Formula & Symmetry & Case & Functional & Remark & Result \\
\hline
CdCu2GeTe2S2 & C2, monoclinic & S-on-Te antisite, in the growth regime where the defect forms most readily & r2SCAN with HSE06 band edges & - & ΔE_f(q = 0) with the Fermi energy at the VBM 0.17 eV; ΔE_f(q = -1) with the Fermi energy at the VBM 1.68 eV; ΔE_f(q = -2) with the Fermi energy at the VBM 2.81 eV \\
InPO4 & Pnma & neutral O vacancy, site 8d at 0.13 0.06 0.35, O-rich & r2SCAN & - & formation enthalpy 4.2 eV \\
Li3P7 & P212121 & As on P's site, site 4a at 0.03 0.93 0.23, in the growth that favours it most & r2SCAN with HSE06 band edges & further charges may be stable & formation energy (E_F = E_g/2) 0.08 eV \\
AgZnVO4 & I-4 & Zn on Ag's site & r2SCAN with HSE06 band edges & further charges may be stable & (+/0) level relative to the valence band maximum 2.84 eV; donor ionization energy (+/0) 0.93 eV \\
CdKSb & P4/nmm, tetragonal & Cd vacancy & r2SCAN+rVV10 with HSE06 band edges & - & acceptor ionization energy (0/−) 0.03 eV; (0/−) level's depth below the conduction band minimum 0.34 eV; (−/2−) level relative to the valence band maximum 0.12 eV; (−/2−) level's depth below the conduction band minimum 0.25 eV \\
Hf0.952W0.048Se2 & P-3m1 & random alloy & r2SCAN+rVV10 & - & average volume per atom 25 Å³ per atom \\
Ba2InTaO6 (barium indium tantalate) & Fm-3m, cubic & (1 0 0) surface plane, terminated by O over 2 Ba, from the bulk band edges & HSE06 & - & electron affinity (EA) -1.0 eV \\
Sr3O(CO4) & I4/mcm & interstitial Li, in the growth that favours it most & r2SCAN with HSE06 band edges & further charges may be stable & ΔE_f(q = +1) with the Fermi energy at the VBM -0.93 eV; ΔE_f(q = 0) with the Fermi energy at the VBM 4.60 eV \\